Computed values

The reaction O-GaMe2* + MeNH2 → O-GaMe(NHMe)* + CH4 (co-reactant's ligand exchange; following O-H* + GaMe3 → O-GaMe2* + CH4; the grafted Ga is bonded to one O and one OH of the surface) on α-cristobalite SiO₂(101) with a single-silanol surface concentration of 4.9 × 10¹⁴ cm⁻² (1.63 nm² cell) was studied in transition-state theory on r²SCAN+rVV10 (remark: this method missed its lab check on barriers), where its log10 of the first-order rate constant in s⁻¹ for barrier crossing from the adsorbed state at 100 °C equals -3.8, its log10 of the first-order rate constant in s⁻¹ for barrier crossing from the adsorbed state at 200 °C equals -0.4, its log10 of the first-order rate constant in s⁻¹ for barrier crossing from the adsorbed state at 300 °C equals 1.8 and its log10 of the first-order rate constant in s⁻¹ for barrier crossing from the adsorbed state at 400 °C equals 3.3.
Within transition-state theory on HSE06-D3(BJ)//r²SCAN+rVV10, the reaction TiCl3* → TiCl2* + Cl* (further dissociation; following TiCl4 → TiCl3* + Cl*; the grafted Ti is bonded to two Ge of the surface) on bare Ge(100), with buckled dimers (p(2×2)) (1.28 nm² cell) (remark: not checked against measurements; a spin crossing wasn't calculated) is found to have a log10 of the rate constant in s⁻¹ at 100 °C of -2.8, a log10 of the rate constant in s⁻¹ at 200 °C of 0.4, a log10 of the rate constant in s⁻¹ at 300 °C of 2.5 and a log10 of the rate constant in s⁻¹ at 400 °C of 4.0.
Within transition-state theory on rev-vdW-DF2//r²SCAN+rVV10, the reaction Si-H* + ZnEt2 → Si-ZnEt* + C2H6 (ligand exchange on a hydrogen-ended surface) on 4H-SiC(0001), with one H on each top Si atom (0.98 nm² cell) (remark: not checked against measurements; on the hexagonally stacked one of this polytype's two terraces) is found to have a log10 of the first-order rate constant in s⁻¹ for barrier crossing from the adsorbed state at 300 °C of -1.6 and a log10 of the first-order rate constant in s⁻¹ for barrier crossing from the adsorbed state at 400 °C of 0.6.